Calculated properties

r2SCAN+rVV10 gives a surface Ni atom (bonded to 5 Si, and to Ta of the adsorbate; level with the adsorbate-free surface's top heavy atom) beside intact adsorbed TaCl5 on bare NiSi(010), in the setting Pnma, whose b is the shortest axis (coverage 0.89 per nm²) (remark: the thin slab distorts; the surface is metastable, as it has a lower form; at best metastable, as a reacted form is lower) a minimum Ni–Si bond length of 2.32 Å, a largest bond length d(Ni–Si) of 2.61 Å and a substrate–adsorbate bond distance d(Ni–Ta) of 2.56 Å.